Within r²SCAN, LiAg6F12 [R-3] (remark: the magnetic order is undecided) is found to have a net spin moment of 0.26 μB per atom.

Within r²SCAN, ordered In0.5Al0.5P [P-4m2] is found to have a net spin moment of 0.00 μB per atom.

Mg6Se5S [C2/m] was studied in r2SCAN+rVV10, where its net spin moment equals 0.00 μB per atom.

Within r²SCAN, NiMnSb2 [P-3m1] is found to have a net spin moment of 0.00 μB per atom.